First-principles data

## Zr3Rh4 (R-3)
r²SCAN results
(1/ρ)(dρ/dT) at 300 K: 0.35 % per K
volume resistivity at 77 K: 28 μΩ-cm
resistivity of a 8 nm nanowire along the most favorable of the three axes at 300 K: 140 μΩ-cm
300 K current-weighted mean free path of conduction electrons: 2.0 nm
Drude relaxation time at 300 K: 5.5 fs
electronic thermal conductivity LσT at 300 K (Wiedemann–Franz): 5.4 W/m-K

## BiCuO2 (P21/m)
r²SCAN and r²SCAN+rVV10 results
static dielectric constant ε0: 25

## NiFeV4O12 (C2)
r²SCAN+U and HSE06 results
remark: signs depend on the cell's orientation
piezoelectric strain coefficient d34: -7.3 pC/N
piezoelectric strain coefficient d36: 10.1 pC/N

## La2SnS5 (Pbam)
r²SCAN results
calculated minimum direct band gap: 0.31 eV
calculated band gap including spin-orbit coupling: 0.21 eV

## corundum-type In2O3 (R-3c), In 3d core level, reference: indium, in space group 139
r²SCAN results
EB measured from E_VBM: 442.25 eV
core-level shift: -1.65 eV
initial-state term of the binding energy shift ΔEB: -3.32 eV
screening contribution to ΔEB: 1.67 eV

## hexagonal Pd2Ge (P-62m)
HSE06+SOC results
intrinsic thermopower at 300 K: 3 μV K⁻¹
intrinsic thermopower at 600 K: 5 μV K⁻¹
intrinsic thermopower at 900 K: 8 μV K⁻¹

## CaZr(SO4)3 (R3c)
r²SCAN results
ordinary refractive index: 1.575
n (E ∥ c): 1.570

## trigonal Zn2Ba2O2TeSe (P3m1), free holes
r²SCAN+SOC results
maximum power factor divided by relaxation time at 300 K: 4.0 ×10¹⁰ W/(m K² s)
maximum power factor divided by relaxation time at 600 K: 6.8 ×10¹⁰ W/(m K² s)
maximum power factor divided by relaxation time at 900 K: 10 ×10¹⁰ W/(m K² s)

## trigonal Mg5BaSb4 (P-3m1)
r²SCAN and r²SCAN+rVV10 results
static dielectric constant ε0: 21

## Ag2Al2GeO6 (C2/m), electrons
HSE06+SOC results
thermoelectric power (TEP) at 300 K with doping of 1e+18 per cubic centimetre: -416 μV K⁻¹
thermoelectric power (TEP) at 300 K with doping of 1e+19 per cubic centimetre: -225 μV K⁻¹
thermoelectric power (TEP) at 300 K with doping of 1e+20 per cubic centimetre: -76 μV K⁻¹

## SrAu3Ge (P4/nmm)
r²SCAN results
root-mean-square displacement of Sr along one axis at 0 K: 0.048 angstrom
root-mean-square displacement of Au along one axis at 0 K: 0.044 angstrom
root-mean-square displacement of Ge along one axis at 0 K: 0.043 angstrom

## orthorhombic ZnLa2O4 (Pnma), for T = 300 K
r²SCAN results
a-axis lattice thermal conductivity of a single 100 nm grain: 2.2 W/m-K
κL along b in a single 100 nm grain: 3.2 W/m-K
lattice thermal conductivity along the c axis within a single 100 nm grain: 1.6 W/m-K

## triclinic TaLa3O7 (P-1), for T = 300 K
r²SCAN results
κL: 3.6 W/m-K
phonon thermal conductivity of the isotopically pure crystal: 3.6 W/m-K
lattice thermal conductivity of a polycrystal with 100 nm grains: 2.7 W/m-K
phonon thermal diffusivity: 1.6 mm²/s
volumetric heat capacity at constant volume: 2.23 MJ/(m³ K)
heat-capacity-weighted anharmonic phonon linewidth as a percentage of frequency: 3.1

## tetragonal MgCu2SiSe4 (I-42m)
r²SCAN results
wavenumber ν̃ of the most intense IR line: 268 cm⁻¹
IR intensity of the most intense mode: 614 km/mol
total integrated IR intensity: 1814 km/mol
highest LO frequency of the IR-active modes: 431 cm⁻¹

## orthorhombic In2BaTe2Se2 (Cccm), for T = 300 K
r²SCAN+rVV10 results
frequency ω at which the normalized cumulative κL reaches 50%: 27 cm⁻¹
frequency ω at which the normalized cumulative κL reaches 90%: 82 cm⁻¹

## orthorhombic SnZnLa2S5 (Cmc21), electron carriers
r²SCAN+SOC results
remark: The undoped crystal's own electrons and holes change the coefficient by 10 μV/K or more up to 10¹⁹ per cm³ at 900 K, and the second set's often at heavier doping and lower temperature too. Those values hang on the gap, and on giving electrons and holes the same relaxation time. r2SCAN usually makes a gap too narrow. HSE06 gives these bands a gap of 1.09 eV
maximum power factor divided by relaxation time at 300 K: 5.0 ×10¹⁰ W/(m K² s)
maximum power factor divided by relaxation time at 600 K: 12 ×10¹⁰ W/(m K² s)
maximum power factor divided by relaxation time at 900 K: 17 ×10¹⁰ W/(m K² s)